DFT results

rev-vdW-DF2 predicts that TaF5 adsorbed on bare Ru(0001) (coverage 0.99 per nm², intact) has a shortest adsorbate–surface Ta–Ru distance of 2.81 angstrom.